Calculated properties

Compound	System	Method	Remark	Result
α-cristobalite SiO₂(101) with a single-silanol density of 4.9 nm⁻²	band of the Si-O stretch of OH bonded to Si (mixed with the bend of OH bonded to Si; motion of the slab's own bonds; 4 modes per cell) at the reacting site before the step O-H* + SiH2I2 → O-SiH2I* + HI, slab model with a cell area of 1.6 nm²	r2SCAN+rVV10	such values missed their lab check in r2SCAN+rVV10	harmonic vibrational frequency of the band's lowest mode 891 cm⁻¹; highest harmonic normal-mode frequency within the band 952 cm⁻¹
Ge(111), with one H on each top Ge atom	band of the Ge-H stretch of GeH bonded to three Ge (9 modes per cell), 1.2 nm² cell	r2SCAN+rVV10	-	harmonic vibrational frequency of the band's lowest mode 2041 cm⁻¹; highest harmonic normal-mode frequency within the band 2057 cm⁻¹
AlN(0001) covered by 3/4 ML NH₂ + 1/4 ML NH₃ at Al atop sites	band of the less bonded N-H stretch of hydrogen-bonded NH2 bonded to Al (3 modes per cell), slab model with a cell area of 1.0 nm²	r2SCAN+rVV10	the slab has an unscreened polarization field	harmonic vibrational frequency of the band's lowest mode 3519 cm⁻¹; highest harmonic normal-mode frequency within the band 3524 cm⁻¹
GaAs(110), with one OH on each top Ga and one H on each top As	band of the Ga-O stretch of OH bonded to Ga (mixed with the motion of the slab's own bonds; 6 modes per cell), 1.4 nm² cell	r2SCAN+rVV10	-	harmonic vibrational frequency of the band's lowest mode 618 cm⁻¹; highest harmonic normal-mode frequency within the band 632 cm⁻¹
hydroxylated α-Al2O3(0001), with 15.3 bridging OH per nm²	band of the bend of OH bonded to two Al and Hf (the lower in wavenumber of 2 such; 2 modes per cell) at the reacting site after the step O-H* + HfCl4 → O-HfCl3* + HCl, 1.4 nm² cell	r2SCAN+rVV10	such values missed their lab check in r2SCAN+rVV10; the product may have lower forms	harmonic vibrational frequency of the band's lowest mode 846 cm⁻¹; highest harmonic normal-mode frequency within the band 878 cm⁻¹; harmonic frequency (E ⊥ surface) 847 cm⁻¹; harmonic IR band position for light polarized parallel to the surface 869 cm⁻¹
β-Si3N4(0001) with 6.0 NH2 and 6.0 NH per nm²	band of the symmetric C-H stretch of CH3 bonded to C (3 modes per cell) at the reacting site after the step N-H* + Hf(NEtMe)4 → N-Hf(NEtMe)3* + HNEtMe, 1.5 nm² cell	r2SCAN+rVV10	such values missed their lab check in r2SCAN+rVV10; the product may have lower forms	harmonic vibrational frequency of the band's lowest mode 3003 cm⁻¹; highest harmonic normal-mode frequency within the band 3011 cm⁻¹; harmonic frequency (E ⊥ surface) 3011 cm⁻¹; harmonic IR band position for light polarized parallel to the surface 3006 cm⁻¹
hydroxylated (-111) face of monoclinic-phase HfO₂ with singly coordinated OH at 2.3 nm⁻² and bridging OH at 2.3 nm⁻²	band of the antisymmetric C-H stretch of CH3 bonded to Si (mixed with the antisymmetric C-H stretch of CH3 bonded to N; 5 modes per cell) at the reacting site after the step O-H* + SiMe2(NMe2)2 → O-SiMe2(NMe2)* + HNMe2, slab model with a cell area of 1.3 nm²	r2SCAN+rVV10	such values missed their lab check in r2SCAN+rVV10; the product may have lower forms	harmonic vibrational frequency of the band's lowest mode 3058 cm⁻¹; highest harmonic normal-mode frequency within the band 3108 cm⁻¹; harmonic frequency (E ⊥ surface) 3081 cm⁻¹; harmonic IR band position for light polarized parallel to the surface 3087 cm⁻¹
dimerized Si(100)-(2×1) slab with one Si–NH₂ and one Si–H bond per dimer (all Si–NH₂ on the same side of the row)	band of the rock of CH3 bonded to Si (the 3rd highest in wavenumber of 3 such; 2 modes per cell) at the reacting site after the step N-H* + SiMe3(NMe2) → N-SiMe3* + HNMe2, slab model with a cell area of 1.2 nm²	r2SCAN+rVV10	the product may have lower forms	harmonic vibrational frequency of the band's lowest mode 662 cm⁻¹; highest harmonic normal-mode frequency within the band 668 cm⁻¹
hydrogen-terminated Si₀.₅Ge₀.₅(100) (2×1 reconstruction, one hydrogen atom at each end of every dimer)	band of the torsion of CH3 bonded to N (mixed with the skeletal bend at Hf bonded to three N and Si; motion of the slab's own bonds; 4 modes per cell) at the reacting site after the step Si-H* + Hf(NMe2)4 → Si-Hf(NMe2)3* + HNMe2, slab model with a cell area of 1.2 nm²	r2SCAN+rVV10	one random arrangement of the alloy; the product may have lower forms	harmonic vibrational frequency of the band's lowest mode 300 cm⁻¹; highest harmonic normal-mode frequency within the band 334 cm⁻¹; harmonic frequency (E ⊥ surface) 313 cm⁻¹; harmonic IR band position for light polarized parallel to the surface 319 cm⁻¹
(0001) face of 4H-SiC with each surface silicon capped by a single hydrogen atom	band of the bend of SiH bonded to three C (10 modes per cell) at the reacting site before the step Si-H* + HfCl4 → Si-HfCl3* + HCl, slab model with a cell area of 1.0 nm²	r2SCAN+rVV10	-	harmonic vibrational frequency of the band's lowest mode 772 cm⁻¹; highest harmonic normal-mode frequency within the band 817 cm⁻¹
hydroxylated (010)-oriented β-Ga₂O₃ surface with 5.8 × 10¹⁴ terminal and 5.8 × 10¹⁴ bridging OH per cm²	band of the bend of OH bonded to two Ga (mixed with the bend of OH bonded to Ga; the 4th highest in wavenumber of 6 such; 2 modes per cell), slab model with a cell area of 1.4 nm²	r2SCAN+rVV10	such values missed their lab check in r2SCAN+rVV10; noisy force constants	harmonic vibrational frequency of the band's lowest mode 1028 cm⁻¹; highest harmonic normal-mode frequency within the band 1034 cm⁻¹
GaN(10-10), with one F on each top Ga and one H on each top N	band of the Ga-F stretch of F bonded to Ga (6 modes per cell), slab model with a cell area of 1.0 nm²	r2SCAN+rVV10	-	harmonic vibrational frequency of the band's lowest mode 631 cm⁻¹; highest harmonic normal-mode frequency within the band 663 cm⁻¹
hydroxylated m-ZrO₂(-111) surface (coverages in nm⁻²: terminal OH 2.3, bridging OH 2.3, H₂O 2.3)	band of the bend of OH bonded to two Zr (the lower in wavenumber of 2 such; 3 modes per cell), slab model with a cell area of 1.3 nm²	r2SCAN+rVV10	such values missed their lab check in r2SCAN+rVV10	harmonic vibrational frequency of the band's lowest mode 744 cm⁻¹; highest harmonic normal-mode frequency within the band 753 cm⁻¹